{"formula": "hydrogen-terminated silicon (100)-(2×1) with one hydrogen atom at each end of every dimer", "case": "gain peak (mostly the Si-H stretch of SiH bonded to three Si; the lower in wavenumber of 2 such) in the infrared difference spectrum (after less before, reacting groups only, field normal to the surface, 20 cm-1 line width) of the step Si-H* + Hf(NEt2)4 → Si-Hf(NEt2)3* + HNEt2, 1.2 nm² per periodic cell", "xc": "r2SCAN+rVV10", "remark": "the product may have lower forms", "harmonic frequency [cm⁻¹]": 2137}
{"formula": "amorphous In-Zn oxide (In:Zn = 2:1)", "case": "O atom (bonded to 4 In; 3.46 Å from the defect) at interstitial H (charge +1; as a hydroxyl; nearest metals In at 2.6 Å, In at 2.6 Å, In at 2.7 Å, Zn at 2.8 Å and Zn at 2.9 Å)", "xc": "DFT (r2SCAN)", "remark": "not checked against measurements; a learned potential made the glass; without the cell's charged background, about 0.2 eV higher per unit of positive charge; with the core hole its sign may differ", "ΔEB(O 1s, initial state) with respect to the pristine-film O average [eV]": 0.06, "O 1s binding energy shift without final-state effects, relative to the same atom in the absence of the defect [eV]": 0.28}
{"formula": "Si–N bond scission by aqueous HF/H3PO4 in the SiN_x model cluster Si(NHSiH3)(NH2)2-NHSiH3", "case": "associative mechanism, 3 additional explicit waters, preformed etchant complex at 1 mol/L", "xc": "ωB97M-V/C-PCM//B3LYP-D4", "remark": "this method missed its lab check; the change with temperature is unreliable; probably overstates the barrier, as another protonated group would leave first; ωB97M-V's Si-N barriers are far below those from measured etch rates", "decadic logarithm of the Eyring–Polanyi rate per bond in s⁻¹ at 80 °C with the pre-formed etchant complex at 1 mol dm⁻³": 7.1, "decadic logarithm of the Eyring–Polanyi rate per bond in s⁻¹ at 160 °C with the pre-formed etchant complex at 1 mol dm⁻³": 6.3}
{"formula": "amorphous In2O3", "case": "O atom (bonded to 3 In; 3.66 Å from the defect) at interstitial H (charge +1; as a hydroxyl; nearest metals In at 2.4 Å, In at 2.7 Å, In at 2.8 Å, In at 2.9 Å and In at 3.7 Å)", "xc": "HSE06 on r2SCAN geometries", "remark": "such values missed their lab check; a learned potential made the glass", "¹⁷O NMR quadrupolar coupling parameter C_Q [MHz]": 5.23}
{"formula": "hexagonal La2O3", "sg": "P-3m1", "case": "Si on La's site next to interstitial H, charge +1, spin 1/2, about C1 symmetry, nucleus: La with 7 O at 2.34 to 2.80 Å, 3.85 Å from the atom with the most spin", "xc": "PBEsol on HSE06 geometries", "remark": "this charge is never the stable one; probably depends on the cell's size", "∫(ρ↑ − ρ↓) dV over the atom's Voronoi cell [electrons]": 0.009}
{"formula": "PH3 adsorbed on TiN(111) terminated by a complete F layer on the sites of the next N layer", "case": "adsorbed as the whole molecule, 1.08 per square nanometre", "xc": "r2SCAN+rVV10", "remark": "not checked against measurements; an idealized termination", "adsorption energy, negative when adsorption is favourable [eV]": -0.17}
{"formula": "gaseous tBuSH", "case": "name: tert-butanethiol", "xc": "binary-encounter-Bethe (BEB) theory on G0W0 levels//ωB97X-D3(BJ)", "remark": "not checked against measurements", "total electron-impact ionization cross section at 10 eV [Å²]": 0.172, "total electron-impact ionization cross section at 12 eV [Å²]": 0.668, "total electron-impact ionization cross section at 15 eV [Å²]": 2.32, "total electron-impact ionization cross section at 20 eV [Å²]": 6.04, "total electron-impact ionization cross section at 30 eV [Å²]": 11.3, "total electron-impact ionization cross section at 50 eV [Å²]": 15.4}
{"formula": "CoCp(CO)2 adsorbed on hydroxylated β-Ga2O3(010), with 5.8 terminal OH and 5.8 bridging OH per nm²", "case": "adsorbed as the whole molecule, 0.73 per square nanometre", "xc": "ωB97M-V//r2SCAN+rVV10", "remark": "not checked against measurements", "adsorption energy, negative when adsorption is favourable [eV]": -0.81}
{"formula": "reaction Rh(EtCp)(chd)* → Rh(chd)* + (EtCp)* on Rh(211)", "case": "chd: 1,3-cyclohexadiene", "xc": "harmonic transition-state theory on optB88-vdW//rev-vdW-DF2", "remark": "the same calculation in rev-vdW-DF2 missed its lab check on barriers; an adsorbate's ring lies on the surface, and has nearly left its metal; DFT didn't follow the whole path; the saddle is mainly another motion than the bond's breaking", "log10 of the rate constant of the forward reaction in s⁻¹ at 200 °C": 12.5, "log10 of the rate constant of the forward reaction in s⁻¹ at 300 °C": 12.6, "log10 of the rate constant of the forward reaction in s⁻¹ at 400 °C": 12.7}
{"formula": "amorphous phase of InGaZnO4 (3 K/ps quench)", "case": "In atom (bonded to 5 O at 2.10 to 2.18 Å), pristine structure from quench run 6", "xc": "r2SCAN with semicore states", "remark": "such values missed their lab check, which had only other elements; a learned potential made the glass", "quadrupole coupling constant C_Q of ¹¹⁵In [MHz]": 354}
{"formula": "amorphous In-Ga-Zn oxide (In:Ga:Zn = 10:1:1)", "case": "In atom (bonded to 5 O; 2.97 Å from the defect) at interstitial H (charge -1; as a hydroxyl; nearest metals In at 2.7 Å, In at 2.8 Å, In at 2.8 Å, In at 3.0 Å and In at 3.0 Å)", "xc": "LAK on r2SCAN geometries", "remark": "such values missed their lab check, which had only other elements; a learned potential made the glass; metals trap two of the electrons, and in HSE06 such forms are almost never as stable as charge +1; includes a lasting rearrangement of the glass", "quadrupole coupling constant C_Q of ¹¹⁵In [MHz]": 195}
{"formula": "an O vacancy near the interface of orthorhombic Hf0.5Zr0.5O2(100) on amorphous Al2O3", "case": "5.1 Å into the amorphous Al2O3 from interface 1, at a site bonded to 3 Al, Fermi level at the VBM of orthorhombic Hf0.5Zr0.5O2, against O2 molecules", "xc": "HISS", "remark": "one site in one model; a nearby site is lower; a lower state of another sort isn't counted; a lower structure may be missing; not checked against measurements", "E_f (q = +2) [eV]": -3.32}